Computed values

With r²SCAN, we obtain for Mg4ReN4 in P-43m a density of electronic states g(E) within roughly 0.2 eV on either side of the Fermi level of 0.216 states/eV per atom, a spin polarization near E<sub>F</sub> of 52.81 % and a largest single-site spin moment (m<sub>max</sub>) of 1.973 Bohr magnetons.
With r²SCAN, we obtain for NiAl2 in I4/mmm a density of electronic states g(E) within roughly 0.2 eV on either side of the Fermi level of 0.251 states/eV per atom and a Fermi velocity averaged over the Fermi surface of 7.979 10⁵ m/s.
Calculations on simple cubic antimony with LDA yield a density of electronic states g(E) within roughly 0.2 eV on either side of the Fermi level of 0.472 states/eV per atom and a Fermi velocity averaged over the Fermi surface of 16.28 10⁵ m/s.
With GGA-PBEsol, we obtain for HfZrN2 in P4/mmm a density of electronic states g(E) within roughly 0.2 eV on either side of the Fermi level of 0.307 states/eV per atom, a Fermi velocity averaged over the Fermi surface of 10.16 10⁵ m/s, a G<sub>VRH</sub> of 164.4 GPa, a Young's modulus (Voigt–Reuss–Hill average) of 411.8 GPa, a C11 of 488.9 GPa and a C12 of 238.2 GPa.
With GGA-PBEsol, we obtain for CuIn2 in Fm-3m (on the lattice of AuIn2) a density of electronic states g(E) within roughly 0.2 eV on either side of the Fermi level of 0.381 states/eV per atom and a Fermi velocity averaged over the Fermi surface of 12.01 10⁵ m/s.
With RPBE, we obtain for NiCo<sub>2</sub>FeB<sub>2</sub> in Cm ([010], [100] shear strain component = +3.6%) a density of electronic states g(E) within roughly 0.2 eV on either side of the Fermi level of 1.019 states/eV per atom, a spin polarization near E<sub>F</sub> of -47.05 % and a largest single-site spin moment (m<sub>max</sub>) of 1.982 Bohr magnetons.
Calculations on Sn2GeGa5 in P3m1 with optB88-vdW yield a density of electronic states g(E) within roughly 0.2 eV on either side of the Fermi level of 0.444 states/eV per atom.
Calculations on Nb4CN3 in Pmm2 (at 12 GPa) with LDA yield a density of electronic states g(E) within roughly 0.2 eV on either side of the Fermi level of 0.369 states/eV per atom.